DFT results

rocksalt MgO with 4 Mg replaced by Be in a supercell of 16 formula units, lowest-energy config. found, stress σ = 0; LDA (remark: not checked against measurements); energy with respect to 0.75 rock-salt MgO + 0.25 wurtzite BeO 258.6 meV per formula unit